N_2O≡Si• dangling bond with added S, near the Si4O5N2/Si(001) interface, 4.1 Å into the amorphous Si4O5N2 from interface 1 | HISS (remark: one site in one model; a lower structure may be missing; the passivant also bonds to other atoms; its rebonding leaves an atom further out short of a bond; the same calculation in HSE06 missed its lab check) | E(+1/-1) − EV, with EV of Si: 0.46 eV
interstitial H near the Si3N4/Si(111) interface, 0.9 Å into the amorphous Si3N4 from interface 1, bonded to 1 N at charge +1, bonded to 1 N at charge -1 | TASK (remark: one site in one model; one charge is only metastable; the H stays a proton, with its electrons on the stack's own atoms; the same calculation in HSE06 missed its lab check) | E(+1/0) − EV, with EV of Si: 1.42 eV